DFT results

With PET-OMAD-S (machine-learned potential), we obtain for InAlB2N4 (R3m) a C44 of 77.78 GPa and a Poisson's ratio (Voigt–Reuss–Hill average) of 0.366. With PBE0@PBE, we obtain for Cd$_3$S$_2$Se (No. 8) a computed band gap of 2.42 eV. With DFT (PBE), we obtain for BiNbO$_4$ (No. 65) (remark: doubtful: it includes the strain energy of another functional's geometry) a ΔE$_f$ of -1.90 eV/atom. With MEAM (force field), we obtain for Fe2Co3Ni3 (P-4m2) (+0.75% biaxial strain in the (001) plane) a cell volume per atom of 11.4 Å3/atom. With PET-OMat-S (machine-learned potential), we obtain for RhCo$_3$Ni$_4$Al$_8$ (No. 123) (shear strain of +2.25% between the [110] and [001] directions) a strain-induced change in total energy of 2.366 meV/atom and a stress in shear of 2.764 GPa. Calculations on a nanosheet of ZrSSe (in-plane strain: +2%, biaxial) with DFT (PBEsol) (remark: doubtful) yield a CBM depth below vacuum of 5.17 eV. With DFT (PBEsol), we obtain for ZrGe$_2$SiO$_8$ (No. 5) (C2 configuration, 50% heteroatomic pairs) a cell volume per atom of 17.0 Å3/atom. Calculations on Cs$_3$La$_3$Si$_2$I$_4$ (No. 9) with HSE06@PBE yield a computed lowest direct band-gap energy E$_{dir}$ of 1.100 eV. Calculations on CrMoC (P3m1) (on the lattice of HfMoC) with WC yield a net spin moment of 0.41 μB/atom. With MS2, we obtain for γ-HMnO$_2$ a net spin moment of 0.00 μB/atom. In experiments on unstrained HfO2 (phase not stated), the static permittivity is 25 (bulk value). With DFT (PBE), we obtain for rutile HfO$_2$ (No. 136) ((001) biaxial strain, ε = +2.4%) an ε$_s$ of 34.1. Calculations on half-Heusler NbFeSb (shear strain of +4.5% between the [001] and [110] directions) with DFT (PBEsol) (remark: without LO-TO splitting) yield a highest Γ-point phonon frequency of 284 cm^-1.